Simulation summary

1. Zn₆IrSrBa (P3m1): DFT-HSE06 density of states within about 0.2 eV of the Fermi level 0.425 states/eV per atom